Simulation summary

## amorphous HfO2 surface bearing 6.7 OH groups per nm², reaction O-H* + MoCl5 → O-MoCl4* + HCl at a full inhibitor layer of bis(dimethylamino)dimethylsilane (bound by SiMe2(NMe2)2 + H* → SiC4H12N* + C2H7N; 1.7 per nm²), less one molecule per cell,, surface cell area 1.19 nm²
r2SCAN+rVV10 results
remark: an unconfirmed saddle; one patch of a glass that a learned potential made
transition-state H–Cl distance (reacting atoms): 1.49 Å
transition-state Mo–O distance (reacting atoms): 1.73 Å
shortest reacting O–H distance at the TS (of 3): 0.97 Å
longest of 3 reacting O–H distances in the TS geometry: 2.80 Å
transition-state Mo–Cl distance (reacting atoms): 4.92 Å